When monoclinic Bi3FeO7 [#4] is calculated with PBEsol+DMFT at 600 K, paramagnetic, the largest instantaneous local moment along one axis by DMFT is 4.69 μB, the paramagnet's largest lasting local moment along one axis by DMFT is 4.65 μB and the gap of the paramagnet by DMFT is 1.0 eV.
We ran DFT (r2SCAN) on rhombohedral Al4B6O15 [#146] and found that its density is 2.80 g/cm³, its energy above competing phases is -6 meV/atom and its cohesive energy is 6.65 eV/atom.
We ran r²SCAN+rVV10 on tetragonal NaZn2GaSe4 [#82] (remark: the crystal is unstable) and found that its energy given off on taking up O2 is 5.63 eV per molecule.
We ran r²SCAN+rVV10 on Th3B2N3 [Cmmm] and found that its bulk modulus is 195 GPa.
We ran r²SCAN+U on ZrV3O9 [P21] (remark: the magnetic order is undecided) and found that its net magnetic moment is 0.08 μB per atom.
When rhombohedral Te4O9 [#148] is calculated with DFT (r2SCAN), the bulk modulus is 41 GPa.
We ran DFT (r2SCAN) on trigonal SrGeTeO6(10-12) [#149] (remark: may be polar) and found that its surface energy is 1.07 J/m².
We ran r²SCAN+rVV10 on tetragonal PdInSb [#131] and found that its net magnetic moment is 0.00 μB per atom.